RhTbO3 (Pnma, orthorhombic) by r2SCAN meta-GGA -> bulk modulus 209 GPa